Simulation summary

At the DFT-r2SCAN level, a neutral Sn vacancy (site 4 of 5) in Sn5Ge10Si in P3m1 (48-atom cell, from the pure elements) (remark: doubtful) shows an E_f of 2.19 eV.